DFT results

Measurements on KBH4 (F-43m) find a formation enthalpy of -227 kJ/mol (cubic, 298 K). Within GGA-PBE, cubic potassium borohydride (#216) is found to have a formation energy of -0.40 eV/atom.
Within PBE+D3(BJ), BiSbSe₂I₂ (#26) is found to have a formation energy of -0.53 eV/atom.
Within PET-OMAD-S+D3(BJ) (machine-learned potential), Cd5SSe2Te2 (R3m) is found to have a formation energy of -0.41 eV/atom.
Nb₂AsP (#44) was studied in r2SCAN+D3(BJ)-ATM, where its formation energy equals -0.98 eV/atom.
TaPO₅ (#129) was studied in LAK, where its formation energy equals -2.91 eV/atom.
Cs₄TeSe₅ (#8) was studied in GGA-PBE, where its formation energy equals -0.85 eV/atom.
Within SevenNet-0 (machine-learned potential), a two-dimensional (2D) nanosheet of ZrMoS₄ (#51) (1 layer) (remark: doubtful: it includes the strain energy of another functional's geometry) is found to have a formation energy of -1.05 eV/atom.
Within GGA-PBEsol, MgCd₃Cu₈ (#115) is found to have a formation energy of -0.04 eV/atom.
Within GGA-PBEsol, Li₂ScAg₂ (#12) is found to have a formation energy of -0.16 eV/atom.
Within PET-MAD-S 1.6+D3(BJ) (machine-learned potential), Ba7SrZn4S12 (Pm) is found to have a formation energy of -2.08 eV/atom.
AlInO₃ (#12) was studied in GGA-PBE, where its formation energy equals -2.27 eV/atom.
BaSr₃Zr₄O₁₂ (#6) was studied in SevenNet-l3i5 (machine-learned potential), where its formation energy equals -3.23 eV/atom.